Calculated properties

1. Bi3O4Br (P4/mmm): GGA-PBEsol frequency of the lowest Γ-point optical mode (negative values denote imaginary frequencies) 55.24 1/cm, mean high-frequency relative permittivity 6.840, long-wavelength refractive index n∞ averaged over polarisation directions 2.615
2. Sn3Pb4S2Te5 (Cm): MACE-MPA-0 (machine-learned potential) frequency of the lowest Γ-point optical mode (negative values denote imaginary frequencies) 25.38 1/cm
3. CuPtIr2 (P4/mmm): SevenNet-l3i5 (machine-learned potential) frequency of the lowest Γ-point optical mode (negative values denote imaginary frequencies) 84.77 1/cm
4. SnIn2P (P6_3/mmc): GGA-PBEsol frequency of the lowest Γ-point optical mode (negative values denote imaginary frequencies) 36.48 1/cm